First-principles data

Calculations on TlSmSe2 (space group R-3m, #166) with r2SCAN yield a density of 7.04 g/cm³ and an energy above competing phases of -62 meV/atom. As measured, TlSmSe2 (monoclinic) has a density of 6.94 g/cm³ (X-ray).
Calculations on Li2BiTaO6 (space group R3, #146) with r2SCAN+rVV10 yield a density of 7.63 g/cm³, an energy above competing phases of 31 meV/atom and a cohesive energy of 5.26 eV/atom.
Calculations on Mg4Pd12B (space group Im-3m, #229) with r2SCAN yield a density of 9.11 g/cm³, an energy above competing phases of 11 meV/atom, a cohesive energy of 4.18 eV/atom and a states at Fermi level of 0.69 per eV per atom.
Calculations on Ba4Hf3O8(O2)2 (space group C2/c, #15) with r2SCAN+rVV10 yield a density of 7.49 g/cm³, an energy above competing phases of 59 meV/atom and a cohesive energy of 6.55 eV/atom.